{"formula": "amorphous Al2O3 with 7.2 F per nm²", "case": "F atom (in F3Si; bonded to Si, and to Al of the surface) of reacted SiF4 (split into F3Si (on Al, F and O) and F (on Al)), coverage 0.90 per nm²", "xc": "HSE06 ΔSCF on r2SCAN+rVV10 geometries", "remark": "not checked against measurements; one small patch, and a learned potential made the glass; the surface is metastable, as it has a lower form; other products may be lower", "F 1s core-electron binding energy shift (ΔCEBE) relative to F bound to Si in an isolated SiF4 molecule [eV]": -1.08}